Simulation summary

GeCl4 adsorbed on the clean TiN(100) surface, intact molecule, surface coverage 0.86 nm^-2 by r2SCAN+rVV10 (remark: partly dissociated, with a bond stretched by over 18%) -> shortest bond from adsorbate Cl to surface Ti 2.50 Å, largest change in Ge-Cl bond length on adsorption 0.389 Å
MoCl5 adsorbed on bare anatase TiO2(101), coverage 0.86 per nm², intact by r2SCAN+rVV10 -> shortest bond from adsorbate Cl to surface Ti 2.50 Å, shortest bond from adsorbate Mo to surface O 1.81 Å, largest change in Mo-Cl bond length on adsorption 0.358 Å